DFT results

Calculations on a Co-for-Si substitution in TiSi2 [Cmcm] (Wyckoff 4c site of Si, shortest interatomic distance 2.38 Å (to Si)) with RPBE + defect scattering theory (remark: not checked against measurements; the functionals differ widely) yield a residual resistivity in the dilute limit (averaged over directions) of 55.3 μΩ cm per at.%.

Calculations on carbon displaced off-center from the aluminum lattice site in RhAl [Pm-3m] with r2SCAN + defect scattering theory (remark: not checked against measurements; it's magnetic in only some functionals) yield a residual resistivity in the dilute limit of 15.0 μΩ cm per at.%.